[r2SCAN+rVV10] Cs4ZnSe4 in P2_12_12: net moment = 0.00 μB per atom
[r2SCAN] IrSiP in Pmn2_1, elements: metals: energy of the cheapest swap of two unlike atoms = 4.32 eV